Computed values

According to HSE06, BaSiSe3 in C2/m has a computed band-gap energy of 3.0 eV. At the HSE06 level, KCeRhS3 in P21/m shows a computed band-gap energy of 0.0 eV. According to r2SCAN+rVV10, Na3NpGe2Se6 in C2/m has a computed band-gap energy of 0.0 eV. According to HSE06, Ba6Mn5O16 in Cmce has a computed band-gap energy of 3.7 eV. At the r²SCAN level, Bi6Cr5Se16 in P-1 shows a computed band-gap energy of 0.0 eV. At the HSE06 level, K2Tl2ZnF6 in C2/m shows a computed band-gap energy of 4.5 eV. When LiNbO3 (R3c) is measured, the band gap is 4.0 eV (approximate). According to HSE06, LiNbO3 in Pnma has a computed band-gap energy of 3.9 eV. At the HSE06 level, Te2Se in P-3m1 shows a computed band-gap energy of 0.0 eV. According to HSE06, BeThN2 in Cmcm has a computed band-gap energy of 0.6 eV. At the HSE06 level, LiY2Ti2O5S2 in Immm shows a computed band-gap energy of 0.0 eV. According to r2SCAN+rVV10, Nb3WSe2S6 in Imm2 has a computed band-gap energy of 0.0 eV. According to r²SCAN, NaLiS in Pnma has a computed band-gap energy of 4.0 eV.